Simulation summary

With r2SCAN+rVV10, we obtain for Mo(NtBu)2(NMe2)2 adsorbed on Si(100)-(2×1), with one Cl on each dimer atom (molecular adsorbate, areal density 0.42 nm⁻²) (remark: the gap nearly closes, so it's sensitive to the cell and method) a surface distortion energy of 0.00 eV, an adsorbate contribution to the deformation energy of 0.04 eV, an interaction energy between the distorted adsorbate and distorted surface of -0.65 eV and a non-local van der Waals contribution to the adsorption energy of -0.50 eV.
With r2SCAN+rVV10, we obtain for adsorbed MoO2Cl2 on amorphous HfO2 at an OH coverage of 6.7 groups per nm² (molecular adsorbate, areal density 0.84 nm⁻²) (remark: one small patch, and a learned potential made the glass) a surface distortion energy of 1.77 eV, an adsorbate contribution to the deformation energy of 1.62 eV, an interaction energy between the distorted adsorbate and distorted surface of -5.32 eV, a non-local van der Waals contribution to the adsorption energy of -0.47 eV, a change in zero-point vibrational energy on adsorption of 0.04 eV and a highest-frequency harmonic mode of the adsorbate of 969 1/cm.
Calculations on adsorbed Si2Cl6 on amorphous Al2O3 at an OH coverage of 7.2 groups per nm² (molecular adsorbate, areal density 0.90 nm⁻²) with r2SCAN+rVV10 (remark: one small patch, and a learned potential made the glass; the surface is metastable, as it has a lower form; a bond of the surface opens) yield a surface distortion energy of 0.60 eV, an adsorbate contribution to the deformation energy of 2.36 eV, an interaction energy between the distorted adsorbate and distorted surface of -4.31 eV and a non-local van der Waals contribution to the adsorption energy of -0.61 eV.
Calculations on benzotriazole adsorbed on amorphous SiO2 with 2.1 OSiMe3 and 2.1 OH per nm² (molecular adsorbate, areal density 0.69 nm⁻²) with r2SCAN+rVV10 (remark: distant slab atoms move, so it may depend on the cell's size; one small patch, and a learned potential made the glass; the surface is metastable, as it has a lower form) yield a surface distortion energy of 0.11 eV, an adsorbate contribution to the deformation energy of 0.01 eV, an interaction energy between the distorted adsorbate and distorted surface of -1.01 eV and a non-local van der Waals contribution to the adsorption energy of -0.49 eV.
Calculations on adsorbed C2H2 on bare Co(0001) (molecular adsorbate, areal density 1.19 nm⁻²) with r2SCAN+rVV10 yield a surface distortion energy of 0.15 eV, an adsorbate contribution to the deformation energy of 3.00 eV, an interaction energy between the distorted adsorbate and distorted surface of -6.26 eV, a non-local van der Waals contribution to the adsorption energy of -0.28 eV, a change in zero-point vibrational energy on adsorption of 0.05 eV and a highest-frequency harmonic mode of the adsorbate of 3071 1/cm.
Calculations on tricarbonyl(2,3-dimethylbutadiene)ruthenium adsorbed on hydroxylated monoclinic ZrO2(-111), with 4.5 bridging OH per nm² (molecular adsorbate, areal density 0.75 nm⁻²) with r2SCAN+rVV10 yield a surface distortion energy of 0.02 eV, an adsorbate contribution to the deformation energy of 0.07 eV, an interaction energy between the distorted adsorbate and distorted surface of -1.03 eV and a non-local van der Waals contribution to the adsorption energy of -0.60 eV.
Calculations on MoF6 on fluorinated r-TiO2(110) with terminal and bridging F densities of 5.2 and 5.2 nm⁻² (molecular adsorbate, areal density 0.87 nm⁻²) with r2SCAN+rVV10 (remark: the surface is metastable, as it has a lower form) yield a surface distortion energy of 0.00 eV, an adsorbate contribution to the deformation energy of 0.00 eV, an interaction energy between the distorted adsorbate and distorted surface of -0.34 eV and a non-local van der Waals contribution to the adsorption energy of -0.25 eV.
With r2SCAN+rVV10, we obtain for HCOOH adsorbed on Ru(0001), with a full layer of H in fcc hollows (coverage 0.99 per nm², intact) a surface distortion energy of 0.01 eV, an adsorbate contribution to the deformation energy of 0.00 eV, an interaction energy between the distorted adsorbate and distorted surface of -0.31 eV, a non-local van der Waals contribution to the adsorption energy of -0.18 eV, a change in zero-point vibrational energy on adsorption of 0.01 eV and a highest-frequency harmonic mode of the adsorbate of 3566 1/cm.
Calculations on acetone adsorbed on TiN(111), with a full layer of NH in the places of the next N (coverage 1.08 per nm², intact) with r2SCAN+rVV10 (remark: an idealized termination) yield a surface distortion energy of 0.05 eV, an adsorbate contribution to the deformation energy of 0.02 eV, an interaction energy between the distorted adsorbate and distorted surface of -0.50 eV and a non-local van der Waals contribution to the adsorption energy of -0.28 eV.
Calculations on HCOOH on a-Si3N4 with 4.3 NH2 and 4.3 NH per nm² (molecular adsorbate, areal density 0.86 nm⁻²) with r2SCAN+rVV10 (remark: one small patch, and a learned potential made the glass; the surface is metastable, as it has a lower form) yield a surface distortion energy of 0.19 eV, an adsorbate contribution to the deformation energy of 0.42 eV, an interaction energy between the distorted adsorbate and distorted surface of -1.63 eV, a non-local van der Waals contribution to the adsorption energy of -0.23 eV, a change in zero-point vibrational energy on adsorption of 0.00 eV and a highest-frequency harmonic mode of the adsorbate of 2908 1/cm.
Calculations on N2O on clean amorphous InGaZnO4 (molecular adsorbate, areal density 0.86 nm⁻²) with r2SCAN+rVV10 (remark: one small patch, and a learned potential made the glass) yield a surface distortion energy of 0.09 eV, an adsorbate contribution to the deformation energy of 0.02 eV, an interaction energy between the distorted adsorbate and distorted surface of -0.74 eV, a non-local van der Waals contribution to the adsorption energy of -0.13 eV, a change in zero-point vibrational energy on adsorption of 0.03 eV and a highest-frequency harmonic mode of the adsorbate of 2382 1/cm.
Calculations on Ti(NMe2)4 adsorbed on Si0.5Ge0.5(100)-(2×1), with one H on each dimer atom (molecular adsorbate, areal density 0.82 nm⁻²) with r2SCAN+rVV10 (remark: one random arrangement of the alloy) yield a surface distortion energy of 0.01 eV, an adsorbate contribution to the deformation energy of 0.03 eV, an interaction energy between the distorted adsorbate and distorted surface of -0.67 eV and a non-local van der Waals contribution to the adsorption energy of -0.50 eV.